Simulation summary

compound, system, method, remark, result
amorphous Al2O3 layer capped with amorphous HfO2, interface #2, r²SCAN, one small model of the interface; the same calculation in HSE06 missed its lab check, EV(a-HfO2) − EV(a-Al2O3) -0.34 eV; height of the amorphous Al2O3 conduction band edge above that of amorphous HfO2 0.27 eV
a stack of SiO2 on Si(111) (model 2), interface 2, r²SCAN, one small model of the interface; the same calculation in HSE06 missed its lab check, valence band edge of Si relative to that of amorphous SiO2 3.01 eV; electron barrier height from the Si CBM to the amorphous SiO2 CBM 2.60 eV
van der Waals heterostructure of monolayer SnS2 on polar monolayer Ga2S3 (α-In2Se3 structure), "1×1 on 1×1 supercell, polar layer strained to match, polarization pointing away from SnS2, which sits on the sixfold-coordinated side", r²SCAN+rVV10, not checked against measurements, valence band offset (VBO) of SnS2 measured upward from the polar layer's valence band edge 0.154 eV; energy of the highest SnS2 valence state with respect to the vacuum underneath the polar layer -5.588 eV; CBM offset ΔE_CBM of SnS2 referenced to the polar layer -0.004 eV; E_CBM(SnS2) − E_vac(below the polar layer) -3.625 eV
epitaxial In0.5Al0.5As/In0.5Ga0.5As(001) stack with In0.5Al0.5As strained to the in-plane lattice constant of In0.5Ga0.5As, interface #2, HSE06, the alloy is an ordered stand-in; this method missed its lab check, valence band offset (VBM of In0.5Ga0.5As less that of In0.5Al0.5As) 0.22 eV
stack of Al2O3 on cation-terminated In0.5Ga0.5As(001), "interface 2, the lower cation-terminated (001) face of In0.5Ga0.5As against Al2O3", r²SCAN, one small model of the interface; the alloy is an ordered stand-in; the same calculation in HSE06 missed its lab check, height of the In0.5Ga0.5As valence band maximum above that of amorphous Al2O3 1.32 eV; ΔEC = EC(a-Al2O3) − EC(In0.5Ga0.5As) 2.86 eV
stack of Al2O3 on Ga-terminated GaSb(001), "interface 1, the upper cation-terminated (001) face of GaSb against Al2O3", r²SCAN, one small model of the interface; the same calculation in HSE06 missed its lab check, height of the GaSb valence band maximum above that of amorphous Al2O3 2.42 eV; ΔEC = EC(a-Al2O3) − EC(GaSb) 1.75 eV
stack of amorphous HfO2 on monolayer WSe2, interface #1, HSE06+D3(BJ), one small model of the interface; this method missed its lab check, valence band offset (VBM of monolayer WSe2 less that of amorphous HfO2) 2.36 eV; conduction band offset (CBM of amorphous HfO2 less that of monolayer WSe2) 1.44 eV
ZrO2 on Si(001) with a SiO2 interlayer, "interface 2, the first interface of SiO2 with ZrO2", TASK, one small model of the interface; the same calculation in HSE06 missed its lab check, EV(a-SiO2) − EV(a-ZrO2) -0.38 eV; height of the amorphous ZrO2 conduction band edge above that of amorphous SiO2 -3.44 eV